DFT results

monoclinic HfO2, interstitial Fe (Fe_i), RTA at 300 K, q = +2, S = 2/2, n_def = 1×10²⁰ cm⁻³, without phonon–carrier scattering | PBEsol (partly with r2SCAN force constants) + T-matrix and Boltzmann transport (remark: the same calculation in r2SCAN missed its lab check on dopants that give free carriers; the defect's scattering is probably a little low; leaves out scattering by the defect's spin or reorientation; the host's anharmonic force constants fit less well than usual; sensitive to a small gap between the defect's levels) | phonon frequency (below which 50% of the heat is carried) 2.1 THz | phonon mean free path (below which 50% of the heat is carried) 41 nm
sapphire (Al2O3), interstitial N (N_i), charge state +3, free-carrier scattering neglected, defect concentration 1 × 10²⁰ cm⁻³, T = 300 K, RTA | PBEsol (partly with r2SCAN force constants) + T-matrix and Boltzmann transport (remark: the same calculation in r2SCAN missed its lab check on dopants that give free carriers; the defect's scattering is probably a little low) | phonon frequency (below which 50% of the heat is carried) 3.7 THz | phonon mean free path (below which 50% of the heat is carried) 68 nm
beta-Si3N4, Sr at the Si position (Sr_Si), charge state -2, off-site Sr (interstitial–vacancy-like), free-carrier scattering neglected, defect concentration 1×10²⁰ cm⁻³, 300 K, RTA | PBEsol (partly with r2SCAN force constants) + T-matrix and Boltzmann transport (remark: the same calculation in r2SCAN missed its lab check on dopants that give free carriers; the defect's scattering is probably a little low; this method makes the pure crystal's conductivity far too high) | phonon frequency (below which 50% of the heat is carried) 3.4 THz | phonon mean free path (below which 50% of the heat is carried) 100 nm
zincite (ZnO), Mn at the Zn position (Mn_Zn), RTA at 300 K, 1×10^20 uncharged defects per cm³, each with 5 unpaired electrons | r2SCAN + T-matrix and Boltzmann transport (remark: this method missed its lab check; leaves out scattering by the defect's spin or reorientation) | phonon frequency (below which 50% of the heat is carried) 2.2 THz | phonon mean free path (below which 50% of the heat is carried) 110 nm
GaInZnO4 (space group R3m), Ce at the Zn position (Ce_Zn), modeled as ordered, q = +2 defects at 1E20/cm³, 300 K, single-mode relaxation-time approximation, no phonon scattering by electrons or holes | PBEsol (partly with r2SCAN force constants) + T-matrix and Boltzmann transport (remark: the same calculation in r2SCAN missed its lab check on dopants that give free carriers; the defect's scattering is probably a little low; the real, disordered material conducts heat much less well) | phonon frequency (below which 50% of the heat is carried) 1.3 THz | phonon mean free path (below which 50% of the heat is carried) 85 nm
ZnTe (space group F-43m), P at the Te position (P_Te), charge state -1, free-carrier scattering neglected, defect concentration 1 × 10²⁰ cm⁻³, T = 300 K, RTA | HSE06 (partly with r2SCAN force constants) + T-matrix and Boltzmann transport (remark: the same calculation in r2SCAN missed its lab check on dopants that give free carriers; the defect's scattering is probably a little low) | phonon frequency (below which 50% of the heat is carried) 0.92 THz | phonon mean free path (below which 50% of the heat is carried) 420 nm
rutile SnO2, Cu at the Sn position (Cu_Sn), RTA at 300 K, q = -1, S = 2/2, n_def = 1×10²⁰ cm⁻³, without phonon–carrier scattering | HSE06 (partly with r2SCAN force constants) + T-matrix and Boltzmann transport (remark: the same calculation in r2SCAN missed its lab check on dopants that give free carriers; the defect's scattering is probably a little low; leaves out scattering by the defect's spin or reorientation) | phonon frequency (below which 50% of the heat is carried) 2.8 THz | phonon mean free path (below which 50% of the heat is carried) 83 nm
C (space group Fd-3m), interstitial Mg, charge -2, no free-carrier scattering, 1e20 defects/cm³, 300 K, relaxation-time approximation | HSE06 (partly with r2SCAN force constants) + T-matrix and Boltzmann transport (remark: the same calculation in r2SCAN missed its lab check on dopants that give free carriers; from a small supercell, whose images affect the defect strongly) | phonon frequency (below which 50% of the heat is carried) 3.5 THz | phonon mean free path (below which 50% of the heat is carried) 3100 nm
cubic GaAs, interstitial Au (Au_i), charge state +1, free-carrier scattering neglected, defect concentration 1 × 10²⁰ cm⁻³, T = 300 K, RTA | r2SCAN + T-matrix and Boltzmann transport (remark: this method missed its lab check on dopants that give free carriers; the defect's scattering is probably a little low) | phonon frequency (below which 50% of the heat is carried) 2.0 THz | phonon mean free path (below which 50% of the heat is carried) 57 nm
α-Ga2O3 (space group R-3c), Cl at the O position (Cl_O), charge state +1, free-carrier scattering neglected, defect concentration 1 × 10²⁰ cm⁻³, T = 300 K, RTA | PBEsol (partly with r2SCAN force constants) + T-matrix and Boltzmann transport (remark: the same calculation in r2SCAN missed its lab check on dopants that give free carriers; the defect's scattering is probably a little low) | phonon frequency (below which 50% of the heat is carried) 2.4 THz | phonon mean free path (below which 50% of the heat is carried) 63 nm
4H-SiC (space group P6_3mc), interstitial As (As_i), polytype 4H, defect charge +5, defect conc. 1E20/cm3, temp. 300 K, RTA, excl. free-carrier scattering | r2SCAN + T-matrix and Boltzmann transport (remark: this method missed its lab check on dopants that give free carriers; the defect's scattering is probably a little low) | phonon frequency (below which 50% of the heat is carried) 2.4 THz | phonon mean free path (below which 50% of the heat is carried) 1800 nm
sphalerite ZnSe, zinc vacancies, charge state -2, free-carrier scattering neglected, defect concentration 1 × 10²⁰ cm⁻³, T = 300 K, RTA | r2SCAN + T-matrix and Boltzmann transport (remark: this method missed its lab check on dopants that give free carriers; the defect's scattering is probably a little low; a lower structure may have been missed; this charge state may not be the stable one) | phonon frequency (below which 50% of the heat is carried) 1.1 THz | phonon mean free path (below which 50% of the heat is carried) 150 nm